Calculated properties

1. Cd2Si2P3As (C2): GGA-PBEsol (remark: doubtful) static ε_r 14.0